## a-In–Ga–Zn–O with cation ratio In:Ga:Zn = 10:1:1, In atom (bonded to 6 O; to 5 O without the defect; 3.37 Å from the defect) at an O vacancy (charge +2; the missing O was bonded to 3 In; nearest metals In at 2.3 Å, In at 2.3 Å, In at 2.5 Å, In at 3.1 Å and In at 3.2 Å)
r2SCAN meta-GGA results
remark: such values missed their lab check, which had only other elements; a learned potential made the glass
indium-115 quadrupolar coupling C_Q: 93 MHz
electric-field-gradient (EFG) asymmetry η: 0.15

## In2O3 in the amorphous phase, In atom (bonded to 6 O; 3.52 Å from the defect) at an O vacancy holding two H (charge +2; as one H on metal and a hydroxyl; the missing O was bonded to 4 In; nearest metals In at 2.0 Å, In at 2.1 Å, In at 2.7 Å, In at 2.8 Å and In at 3.8 Å)
r2SCAN meta-GGA results
remark: such values missed their lab check, which had only other elements; a learned potential made the glass
indium-115 quadrupolar coupling C_Q: -80 MHz
electric-field-gradient (EFG) asymmetry η: 0.22

## a-In–Ga–Zn–O with cation ratio In:Ga:Zn = 3:1:1, In atom (bonded to 4 O; to 5 O without the defect; 2.64 Å from the defect) at an O vacancy (charge 0; the missing O was bonded to 2 In and 1 Ga; nearest metals Ga at 1.6 Å, In at 1.9 Å, In at 2.6 Å, In at 3.5 Å and In at 3.7 Å)
r2SCAN meta-GGA results
remark: such values missed their lab check, which had only other elements; a learned potential made the glass; it may ionize in a larger cell
indium-115 quadrupolar coupling C_Q: 390 MHz
electric-field-gradient (EFG) asymmetry η: 0.29

## amorphous InGaZnO4, In atom (bonded to 6 O; 3.92 Å from the defect) at an O vacancy holding two H (charge +2; as one H on metal and a hydroxyl; the missing O was bonded to 1 In and 2 Ga; nearest metals Ga at 1.9 Å, Ga at 2.1 Å, In at 2.3 Å, Zn at 2.9 Å and Zn at 3.1 Å)
r2SCAN meta-GGA results
remark: such values missed their lab check, which had only other elements; a learned potential made the glass; includes a lasting rearrangement of the glass; the sign means little, as η is near 1
indium-115 quadrupolar coupling C_Q: -120 MHz
electric-field-gradient (EFG) asymmetry η: 0.99

## amorphous In-Ga-Zn oxide (In:Ga:Zn = 2:1:1), In atom (bonded to 5 O; to 4 O without the defect; 2.93 Å from the defect) at interstitial H (charge +1; as a hydroxyl; nearest metals Zn at 2.3 Å, In at 2.6 Å, In at 2.7 Å, In at 2.9 Å and In at 2.9 Å)
r2SCAN meta-GGA results
remark: such values missed their lab check, which had only other elements; a learned potential made the glass; the sign means little, as η is near 1
indium-115 quadrupolar coupling C_Q: -325 MHz
electric-field-gradient (EFG) asymmetry η: 0.92

## amorphous indium zinc oxide with an atomic In:Zn ratio of 5:1, In atom (bonded to 5 O; 3.91 Å from the defect) at interstitial H (charge +1; as a hydroxyl; nearest metals Zn at 2.2 Å, In at 2.5 Å, In at 2.5 Å, Zn at 2.7 Å and In at 2.8 Å)
LAK on r2SCAN geometries results
remark: such values missed their lab check, which had only other elements; a learned potential made the glass
indium-115 quadrupolar coupling C_Q: -184 MHz

## a-In–Ga–Zn–O with cation ratio In:Ga:Zn = 3:1:2, In atom (bonded to 6 O at 2.10 to 2.36 Å), undefected host, quenched structure no. 6
r2SCAN with semicore states results
remark: such values missed their lab check, which had only other elements; a learned potential made the glass
indium-115 quadrupolar coupling C_Q: -112 MHz

## a-In–Ga–Zn–O with cation ratio In:Ga:Zn = 1:3:2, In atom (bonded to 5 O at 2.05 to 2.18 Å), undefected host, quenched structure no. 2
HSE06 on r2SCAN geometries results
remark: such values missed their lab check, which had only other elements; a learned potential made the glass
indium-115 quadrupolar coupling C_Q: 190 MHz

## amorphous In-Ga-Zn oxide (In:Ga:Zn = 4:1:1), In atom (bonded to 6 O; 3.94 Å from the defect) at interstitial H (charge -1; as H on metal; nearest metals Zn at 1.6 Å, In at 1.8 Å, In at 3.0 Å, Ga at 3.2 Å and In at 3.2 Å)
LAK on r2SCAN geometries results
remark: such values missed their lab check, which had only other elements; a learned potential made the glass; usually not the lowest form at this charge
indium-115 quadrupolar coupling C_Q: 341 MHz

## amorphous indium zinc oxide with an atomic In:Zn ratio of 1:1, In atom (bonded to 6 O at 2.13 to 2.26 Å), undefected host, quenched structure no. 2
LAK on r2SCAN geometries results
remark: such values missed their lab check, which had only other elements; a learned potential made the glass
indium-115 quadrupolar coupling C_Q: -149 MHz

## a-In–Ga–Zn–O with cation ratio In:Ga:Zn = 1:1:2, In atom (bonded to 5 O at 2.05 to 2.13 Å), undefected host, quenched structure no. 5
LAK on r2SCAN geometries results
remark: such values missed their lab check, which had only other elements; a learned potential made the glass
indium-115 quadrupolar coupling C_Q: -188 MHz

## a-In–Ga–Zn–O with cation ratio In:Ga:Zn = 5:1:6, In atom (with a share of the trapped electrons; neighbours O at 2.11, 2.14, 2.22 and 2.28 Å; nearest metal In at 3.09 Å; 3.44 Å from the defect) at interstitial H (charge -1; as a hydroxyl; nearest metals In at 2.5 Å, In at 2.6 Å, Zn at 2.6 Å, Zn at 2.7 Å and In at 2.9 Å)
LAK on r2SCAN geometries results
remark: such values missed their lab check, which had only other elements; a learned potential made the glass; it may ionize in a larger cell; metals trap two of the electrons, and in HSE06 such forms are almost never as stable as charge +1; includes a lasting rearrangement of the glass; the sign means little, as η is near 1
indium-115 quadrupolar coupling C_Q: 163 MHz
electric-field-gradient (EFG) asymmetry η: 0.94